First-principles data

r²SCAN run on β-Si3N4, N-site P, on N bonded to 3 Si at 1.73 Å on average, magnetization 1 μB per cell at charge +1 and 0 μB per cell at charge 0, not the lowest-energy form at charge 0 (remark: one charge is never the lowest (negative U); such barriers missed their lab check, and real ones can be far lower) finished: classical electron capture barrier at charge +1 from the configuration coordinate diagram = 2.29 eV, classical hole capture barrier at charge 0 from the configuration coordinate diagram = 0.24 eV, E_b (Marcus), hole capture, q = 0 = 0.17 eV
r²SCAN run on monoclinic HfO2, O-site C, on O bonded to 3 Hf at 2.08 Å on average, magnetization 1 μB per cell at charge +5 and 0 μB per cell at charge +4 (remark: it has rearranged away from the named sites; one charge is never the lowest (negative U); one vibration describes it poorly; the carrier changes its orbital on the way; the host also self-traps holes; from an extrapolated curve; such barriers missed their lab check, and real ones can be far lower) finished: classical hole capture barrier at charge +4 from the configuration coordinate diagram = 1.73 eV, E_b (Marcus), hole capture, q = +4 = 0.47 eV
r²SCAN run on wurtzite GaN [P63mc], Cu on Ga's site, net spin 1 μB at charge -1 and 0 μB at charge -2 (remark: from an extrapolated curve; such barriers missed their lab check, and real ones can be far lower) finished: classical hole capture barrier at charge -2 from the configuration coordinate diagram = 2.00 eV
DD-r²SCAN run on 4H-SiC [P63mc], interstitial Ta, net spin 0 μB at charge +3 and 1 μB at charge +2 (remark: from an extrapolated curve; such barriers missed their lab check, and real ones can be far lower) finished: classical electron capture barrier at charge +3 from the configuration coordinate diagram = 2.11 eV
HISS run on InGaZnO4 [P2/m], interstitial F next to interstitial H, with its cations ordered, net spin 2 μB at charge +2 and 1 μB at charge +1 (remark: the same atoms are lower as another defect; from an extrapolated curve; such barriers missed their lab check, and real ones can be far lower) finished: classical electron capture barrier at charge +2 from the configuration coordinate diagram = 0.90 eV, nonradiative electron capture barrier in the Marcus approximation, charge state +2 before capture = 0.87 eV, E_b (Marcus), hole capture, q = +1 = 0.12 eV
HSE06 run on Si, Au-In pair (Au_Si–In_Si), net magnetization 1 μB (q = -1), 0 μB (q = -2) (remark: from an extrapolated curve; such barriers missed their lab check, and real ones can be far lower) finished: classical hole capture barrier at charge -2 from the configuration coordinate diagram = 1.97 eV
HISS run on orthorhombic Si2N2O [Cmc21], vacant Si site, net magnetization 1 μB (q = -3), 0 μB (q = -4) (remark: an unsure charge correction; such barriers missed their lab check, and real ones can be far lower) finished: classical electron capture barrier at charge -3 from the configuration coordinate diagram = 0.36 eV, nonradiative electron capture barrier in the Marcus approximation, charge state -3 before capture = 0.40 eV
DD-r²SCAN run on zinc-blende SiGe [F-43m], Si-site Mn, ordered-alloy cell, N↑ − N↓ equivalent to 4 μB with defect charge -1 and 5 μB with defect charge -2 (remark: such barriers missed their lab check, and real ones can be far lower) finished: classical electron capture barrier at charge -1 from the configuration coordinate diagram = 0.27 eV, nonradiative electron capture barrier in the Marcus approximation, charge state -1 before capture = 0.27 eV, E_b (Marcus), hole capture, q = -2 = 1.26 eV
HISS run on α-quartz SiO2 [P3221], interstitial C, net spin 1 μB at charge -1 and 0 μB at charge -2 (remark: such barriers missed their lab check, and real ones can be far lower) finished: classical electron capture barrier at charge -1 from the configuration coordinate diagram = 0.00 eV, nonradiative electron capture barrier in the Marcus approximation, charge state -1 before capture = 0.00 eV
r²SCAN run on beta-Ga2O3, vacant Ga site, on Ga bonded to 4 O at 1.84 Å on average, magnetization 1 μB per cell at charge -2 and 0 μB per cell at charge -3, not the lowest-energy form at charge -3 (remark: one charge is never the lowest (negative U); the host also self-traps holes; from an extrapolated curve; such barriers missed their lab check, and real ones can be far lower) finished: classical hole capture barrier at charge -3 from the configuration coordinate diagram = 0.24 eV
r²SCAN run on corundum (Al2O3), O self-interstitial, net magnetization 1 μB (q = -1), 0 μB (q = -2) (remark: one charge is never the lowest (negative U); the carrier changes its orbital on the way; such barriers missed their lab check, and real ones can be far lower) finished: classical electron capture barrier at charge -1 from the configuration coordinate diagram = 0.14 eV, nonradiative electron capture barrier in the Marcus approximation, charge state -1 before capture = 0.19 eV, E_b (Marcus), hole capture, q = -2 = 0.03 eV